Within r2SCAN+D3(BJ), the (110) face of La₂AgP₂O (C2/m) (slab thickness = 8.0 Å) is found to have a calculated energy gap of 0.86 eV. The (101̄0) face of Ti₂TaZn₆ (P6/mmm) (slab thickness = 18.9 Å) was studied in DFT-HSE06, where its calculated energy gap equals 0.00 eV. The (101̄0) face of Sc₄RhPt₂Zn (R3̄m) (slab thickness = 6.6 Å) was studied in HSE12s, where its calculated energy gap equals 0.00 eV. Within DFT-HSE06, the (100) face of Au₃Sn₄ (C2/m) (slab thickness = 7.5 Å) is found to have a calculated energy gap of 0.00 eV. A sheet of SrBiSe2F (P4/nmm) (1 layer) was studied in vdW-DF-C09, where its calculated energy gap equals 0.76 eV. Within DFT-HSE06, the (100) face of LaAuAl (Imm2) (slab thickness = 9.2 Å) is found to have a calculated energy gap of 0.00 eV. The (100) face of CaCo₂P₂ (P4/nmm) (slab thickness = 15.4 Å) was studied in HISS, where its calculated energy gap equals 0.00 eV. The (100) face of barium thioaluminate (I422) (slab thickness = 11.5 Å) was studied in DFT-r2SCAN, where its calculated energy gap equals 3.83 eV. In experiments on bulk BaAl2S4 (cubic, Pa-3), the band gap is 4.1 eV. ZrSn2TiTe8 (C2/m) was studied in rev-vdW-DF2, where its calculated energy gap equals 0.00 eV. Within DFT-PBEsol, FePd₂Se₂ (Ibam) is found to have a calculated energy gap of 0.00 eV. The (100) face of Cu₂GeSeTe₂ (Imm2) (slab thickness = 4.2 Å) was studied in HSE12s, where its calculated energy gap equals 1.54 eV. The (11-20) surface of BaPdAgZn (R3m) (9.0 Å film) was studied in DFT-PBEsol, where its calculated energy gap equals 0.00 eV. A (110) film of PtZnIn (about 11 Å thick, with Al for the outermost In) was studied in HISS, where its calculated energy gap equals 0.00 eV. A two-dimensional crystal of ordered MoSe₀.₅Te₁.₅ (Cm) (number of layers: 1) was studied in DFT (LDA), where its calculated energy gap equals 1.14 eV. The (110) face of Ba₂HgAsBi (Cmc2₁) (slab thickness = 9.2 Å) was studied in HISS, where its calculated energy gap equals 1.11 eV. strontium pyrophosphate (C2/m) was studied in DFT-HSE06, where its calculated energy gap equals 6.69 eV. Within DFT-HSE06, the (100) face of ScCoH₃ (Cmcm) (slab thickness = 3.4 Å) is found to have a calculated energy gap of 0.65 eV. Within GW (G₀W₀@r2SCAN), the (100) face of strontium trisulfide (P4̄2₁m) (slab thickness = 13.3 Å) is found to have a calculated energy gap of 3.35 eV. MgHg₂Se₃ (Imm2) was studied in GW (G₀W₀@r2SCAN), where its calculated energy gap equals 0.92 eV. Within DFT-HSE06, Hf₄NbMoC₂N₄ (P1) is found to have a calculated energy gap of 0.00 eV. Within DFT-HSE06, the (0001) face of Nb₂W₃Mo₄ (P3̄m1) (slab thickness = 16.6 Å) is found to have a calculated energy gap of 0.00 eV. CuSiP₂ (I4̄2d) was studied in DFT-HSE06, where its calculated energy gap equals 0.00 eV. Within DFT-HSE06, RbNaCd2Bi2 (P4mm) is found to have a calculated energy gap of 0.00 eV. Zn₂SiGeP₃Sb (P1) was studied in HISS, where its calculated energy gap equals 1.83 eV.